First-principles data

* reaction MoO$_2$Cl$_2$(g) + Si$_2$Cl$_6$(g) + 6 H$_2$(g) → MoSi$_2$(s) + 8 HCl(g) + 2 H$_2$O(g): ωB97M(2) with measured sublimation enthalpies and rev-vdW-DF2's formation energy of the solid (remark: the same calculation in ωB97M-V missed its lab check) reaction enthalpy at 298 K 2.57 eV
* TiN in #225, randomly placed W atoms on Ti sites, 24% of Ti sites, equivalent to 12.0 per 100 total lattice sites, no thermal vibrations, isotropic average: PBEsol + Kubo-Greenwood residual resistivity 56.7 μΩ cm, residual resistivity per defect concentration 4.7 μΩ cm per % of sites
* bilayer of HfSSe (Se-Hf-S from the bottom) on GaSe sliding from AbbA BaC to AbbA CbA stacking, sites labeled bottom to top, uppercase for anions and lowercase for cations, strained to the same lattice parameter: r2SCAN+rVV10 (remark: not checked against measurements; the shear stress is rough) peak interlayer shear stress (out of AbbA CbA stacking) 333 MPa
* transfer of one chlorine atom from Al(CH$_3$)$_2$Cl* to the surface, leaving Al(CH$_3$)$_2$*, on NiAl(110) (Al/Ni-terminated, 7.5 preadsorbed CH$_3$/nm²), supercell area of 0.94 nm²: harmonic transition-state theory on r2SCAN+rVV10//rev-vdW-DF2 (remark: the same calculation in rev-vdW-DF2 missed its lab check on clean surfaces' barriers; the layer has a lower arrangement that the search missed; the barrier may be far too high, as the path may not begin at the reactant's lowest pose; the layer rearranges into a higher form than its reference, and a lower one may exist; any barrier to entering the layer is left out) log10 of the reaction probability per collision from the gas (300 °C, if the layer doesn't block it) -9.1
* alpha-Al$_2$O$_3$, ($\mathrm{Y_{Al}}$ + $\mathrm{Zn_{Al}}$) complex, lowest formation energy configuration for each q: DFT-HSE06 (remark: the supercell may bias an open shell's anisotropy; not checked against measurements) change in formation energy at a hydrostatic volume change of -1.5% (charge 0) 433 meV, change in formation energy at a hydrostatic volume change of +1.5% (charge 0) -428 meV, change in formation energy at -2% biaxial strain in the (001) plane (charge 0) 1099 meV, change in formation energy at +2% biaxial strain in the (001) plane (charge 0) -1096 meV, change in formation energy at -1% strain under uniaxial stress along [100] in the most favourable orientation (charge 0) 161 meV, change in formation energy at +1% strain under uniaxial stress along [100] in the most favourable orientation (charge 0) -231 meV
* the reaction HCN* → CH* + N* on Al/Sc-terminated Al3Sc(111) precovered with 12.1 N per nm², 1.16 nm² cell: rev-vdW-DF2 (remark: not checked against measurements; the surface itself rearranges; the layer rearranges into a higher form than its reference, and a lower one may exist; the layer rearranges into a lower form than its reference; the layer has a lower arrangement that the search missed; may include a further rebuilding of the surface) reaction energy (each species adsorbed separately) -1.69 eV
* amorphous In-Ga oxide (In:Ga = 2:1), In atom (neighbours O at 2.14, 2.17, 2.17, 2.22 and 2.38 Å; H at 1.89 Å; nearest metal Ga at 3.13 Å; 1.89 Å from the defect) at interstitial H (charge -1; as H on metal; nearest metals In at 1.9 Å, In at 2.3 Å, Ga at 3.0 Å, Ga at 3.1 Å and In at 3.2 Å): LAK ΔSCF on r2SCAN geometries (remark: not checked against measurements; a learned potential made the glass; usually not the lowest form at this charge; without the cell's charged background, about 0.2 eV higher per unit of positive charge) core-level In 3d binding-energy shift (relative to its element's mean in the defect-free film) -0.49 eV
* bare Ru(0001), Co atom (bonded to 3 C and N, and to 2 Ru of the surface) of intact adsorbed Co(CO)3(NO), coverage 0.99 per nm²: r2SCAN ΔSCF on r2SCAN+rVV10 geometries (remark: its lab check passed, but had no case like this; partly dissociated, with a bond stretched by over 18%; its calibration, in a metal, may not carry over; less sure for a transition metal in a compound) core-level Co 2p3/2 binding energy (from the Fermi level, calibrated to one measured line) 779.16 eV
* CF3C(O)CCOH adsorbed on Rh(100): detailed balance with unit sticking on rev-vdW-DF2 (remark: this method missed its lab check on binding energies) log10 of the desorption rate constant in s⁻¹ (200 °C) -27.9, log10 of the desorption rate constant in s⁻¹ (300 °C) -19.5, log10 of the desorption rate constant in s⁻¹ (400 °C) -13.7
* OH/NH-terminated β-Si$_3$N$_4$(0001) with 6.0 OH nm⁻² and 6.0 NH nm⁻², C atom (in C2H5Zn; bonded to 3 H and C) of the adsorbed product of the step O-H* + ZnEt2 → O-ZnEt* + C2H6, surface concentration Γ = 0.67 nm⁻²: r2SCAN on r2SCAN+rVV10 geometries (remark: the surface is metastable, as it has a lower form; the product may have lower forms) Bader charge of C (ground state) 0.07 e, Bader charge of C (with the core hole, counting its charge) -1.09 e, adsorbate's gain of Bader electrons with the core hole (which overstates the charge transfer) 0.10
* bare bixbyite In2O3(111), O atom (bonded to O and In of the surface) of adsorbed atomic O, coverage 0.56 per nm²: HSE06 ΔSCF on r2SCAN+rVV10 geometries (remark: a bond of the surface opens) core-level O 1s binding energy (from the vacuum level of the adsorbate-free surface, calibrated to one measured line) 535.68 eV, core-level O 1s binding-energy shift (relative to the substrate's own line) 0.78 eV
* amorphous In-Ga-Zn oxide (In:Ga:Zn = 3:2:1), Ga atom (bonded to 4 O; 3.99 Å from the defect) at an O vacancy (charge +2; the missing O was bonded to 2 In, 1 Ga and 1 Zn; nearest metals Ga at 2.0 Å, In at 2.1 Å, Zn at 2.2 Å, In at 2.2 Å and In at 3.4 Å): DFT-r2SCAN (remark: not checked against measurements; a learned potential made the glass; without the cell's charged background, about 0.2 eV higher per unit of positive charge; with the core hole its sign may differ) initial-state Ga 1s binding-energy shift (relative to its element's mean in the defect-free film) -0.15 eV, initial-state Ga 1s binding-energy shift (relative to the same atom without the defect) -0.10 eV
* oxidation of the Si-H bond of Si(OSiH$_3$)(SiH$_3$)$_2$-H by H$_2$O$_2$ in aqueous HCl-containing solution, Si(OSiH$_3$)(SiH$_3$)$_2$-H modelling native SiOx on Si, 3 extra explicit H2O, preassociated etchant at 1 mol/L, multistep oxidation: LC-ωPBE-D3(BJ)/SMD//B3LYP-D4 (remark: this method missed its lab check) Gibbs energy barrier at 25 °C (largest rise from the reactants or any minimum reached first) 128.0 kJ/mol, log10 of the Eyring rate per bond in s⁻¹ (25 °C, 1 mol/L of preassociated etchant) -9.6
* ZrN in #225, yttrium diffusing by the vacancy mechanism, Zr-site substitutional–vacancy pair, vacancy also on the Zr site: optB86b-vdW on r2SCAN geometries (remark: not checked against measurements; activation energies built on it missed their lab check) migration barrier (in all three dimensions) 4.45 eV, top of the highest hop in which the guest moves (above the lowest guest-vacancy pair) 4.08 eV
* InAl3As4 in P-43m, Cr on Al's site, an ordered alloy: DD-RSH-CAM (remark: this method missed its lab check on levels) zero phonon line (electron capture at charge 0) 1.57 eV, relaxation energy (electron capture at charge 0) 0.20 eV, mean phonon energy (electron capture at charge 0) 28 meV, lower bound on the Huang Rhys factor (electron capture at charge 0) 7.1, classical barrier to nonradiative capture (electron capture at charge 0) 2.39 eV, emission peak if radiative (electron capture at charge 0) 1.37 eV
* ZnInGaO$_4$ in #160, point defect $\mathrm{Mn_{Zn}}$, ordered structure, charge state +1, 4 unpaired electrons, phonon-carrier scattering neglected, defect concentration 1×10²⁰ cm⁻³, T = 300 K, RTA: r2SCAN + T-matrix and Boltzmann transport (remark: this method missed its lab check on dopants that give free carriers; the defect's scattering is probably a little low; leaves out scattering by the defect's spin or reorientation; the real, disordered material conducts heat much less well) phonon frequency (below which 50% of the heat is carried) 1.7 THz, phonon mean free path (below which 50% of the heat is carried) 190 nm
* (111) face of bare aluminum, ordered monolayer of the alcohol C18H38O (R-OH → RO* + ½ H2, R = octadecyl), coverage 4.84 molecules nm⁻², 1 per surface cell: rev-vdW-DF2 (remark: not checked against measurements; a thicker slab binds a little more weakly) reaction energy per molecule (from the uncoated surface and the gas, negative if favourable) -2.54 eV, reaction energy per area (from the uncoated surface and the gas, negative if favourable) -12.3 eV/nm²
* α-cristobalite SiO2(101) with 4.9 single silanols per nm², band of the O-H stretch of hydrogen-bonded OH bonded to Si (one mode per cell) at the reacting site before the step O-Ru(C5H5)* + H2O → O-Ru(OH)* + CpH (earlier: RuCp2 binds at O-H and loses Cp as CpH), 1.6 nm² cell: r2SCAN+rVV10 (remark: not checked against measurements) infrared intensity (per cell, field normal to the surface) 17 km/mol
* V_As near the interface of Al$_2$O$_3$ with cation-terminated In$_{0.5}$Ga$_{0.5}$As(001), 4.9 Å deep in In$_{0.5}$Ga$_{0.5}$As, from interface 1 at its cation-terminated top (001) face bordering Al$_2$O$_3$: HISS (remark: one site in one model; shallow levels aren't counted; includes a wider rearrangement of the stack) stable charge across the gap of In0.5Ga0.5As 1 e
* non-crystalline In-Zn oxide of metal composition In:Zn = 2:1, O atom (bonded to 3 In and 1 Zn; 3.21 Å from the defect) at interstitial H (charge -1; as H on metal; nearest metals Zn at 1.6 Å, Zn at 2.2 Å, Zn at 2.7 Å, In at 2.8 Å and Zn at 3.0 Å): DFT-r2SCAN (remark: such values missed their lab check; a learned potential made the glass; usually not the lowest form at this charge; includes a lasting rearrangement of the glass) quadrupole coupling C_Q of ¹⁷O -1.51 MHz, field-gradient asymmetry η 0.61
* wurtzite AlN in P63mc, C on N's site next to Ti on Al's site, charge +1, spin 1/2, about C3v symmetry, nucleus: N with 1 Ti at 1.92 Å and 3 Al at 1.92 to 1.93 Å, 3.15 Å from the atom with the most spin, mean of 3 alike: PBEsol on HSE06 geometries isotropic ¹⁴N hyperfine coupling a -0.49 MHz, axial ¹⁴N hyperfine coupling b (A∥ = a + 2b) 0.07 MHz, quadrupole coupling eQVzz/h of ¹⁴N -0.50 MHz, net spin on the atom (in its Voronoi cell) -0.003 electrons
* Ru(tmm)(CO)3 adsorbed on Al-terminated RuAl(100) precovered with 1.9 tmm per nm², 1.61 nm² cell, tmm: trimethylenemethane: r2SCAN+rVV10//rev-vdW-DF2 (remark: the same calculation in rev-vdW-DF2 missed its lab check on clean surfaces) adsorption energy (negative if bound) -1.67 eV
* hydrogen-covered 4H-SiC(11$\bar{2}$0), neutral N atom on Si's site, 1.07 nm² supercell: r2SCAN+rVV10 mean length of the N atom's bonds to the host (in the top atomic layer, without that site's H) 1.53 Å
* 4-atom magnesium cluster on the (0001) surface of cobalt, lowest total energy among the structures sampled, no cluster-surface reaction: r2SCAN+rVV10 (remark: this method missed its lab check; a larger cell may hold a lower, longer shape) binding energy per atom against isolated adatoms (positive if bound) -0.08 eV, energy per atom relative to the bulk metal -0.44 eV, binding energy per atom against free atoms (positive if bound) 2.26 eV, energy to split into adsorbed clusters of 2 and 2 atoms -0.12 eV